α-quartz germanium dioxide, O-site N, 1 in every 18 substituted | PBE | ΔE_sub 4.52 eV
InAl2N3 (No. 36) | PBEsol | orientationally averaged effective hole mass (harmonic average) 0.561 m0
LiNaClBr (No. 160), Br-site S, doped at 1 in 7, biaxially strained by -1.5% in the (0001) plane | PBE | unit-cell parameter a 3.893 Å | c lattice constant 19.79 Å | average distance from the dopant site to its 6 nearest neighbors 2.734 Å | relative variation of the volume per atom 0.205 %
β-gallium oxide (100) surface, 6.1 Å thick | PBE | ionization potential 7.05 eV
rutile tin dioxide, O-site N, 1 in every 16 substituted | PBEsol | unit-cell parameter a 4.791 Å | c lattice constant 3.224 Å | average distance from the dopant site to its 3 nearest neighbors 2.108 Å | relative variation of the volume per atom 0.988 %
aluminum arsenide, slab model of the (110) surface, t ≈ 12 Å, outermost As atoms replaced with Sb | HSE06@PBE | computed band gap 1.11 eV
FeB-type hafnium monosilicide (001) surface (No. 62), 15.6 Å thick | WC | computed band gap 0.00 eV
InGaBAs3 (P3m1) | LDA (remark: doubtful: it includes the strain energy of another functional's geometry) | formation enthalpy 0.07 eV/atom
hcp Al (P63/mmc) | PBEsol | unit-cell parameter a 2.843 Å | c lattice constant 4.676 Å
ScInN2 (No. 123) | PBE0 | computed band gap 2.00 eV
gallium-I (100) surface, 4.5 Å thick | BLYP (remark: doubtful: it includes the strain energy of another functional's geometry) | surface energy γ 0.20 J/m2 [expt.: Ga (Cmce): mean surface energy 0.767 J/m² (283 to 293 K)]
dinickel silicide (No. 225) | PBE | unit-cell parameter a 5.319 Å | density ρ 6.422 g cm⁻³ | ⟨dNN⟩ 2.303 Å | minimum interatomic distance 2.303 Å [expt.: Ni2Si (orthorhombic, Pnma): density 7.4 g/cm³ (298 K)]